First-principles data

We ran ωB97M-V//ωB97X-D3(BJ) on gaseous Ge(OH)3 (name: trihydroxogermanium) and found that its energy change on structural relaxation of the cation after vertical ionization is -1.31 eV and its anion energy change on optimisation from the neutral molecule's geometry is -1.00 eV.